DFT results

We ran r²SCAN on Nd2US5 (space group Pnma) and found that its average electron effective mass is 0.83 m₀.